Computed values

We ran r²SCAN on a self-trapped electron polaron in PbAs2O6 (P-31m, #162) and found that its trapping energy is 0.31 eV, its level below conduction band is 1.90 eV, its distortion energy is 1.59 eV and its hopping barrier is 0.31 eV. When a self-trapped electron polaron in ordered Ga0.5Al0.5P (P-4m2, #115) is calculated with r²SCAN (remark: no self-trapped carrier was found), the trapping energy is 0.00 eV.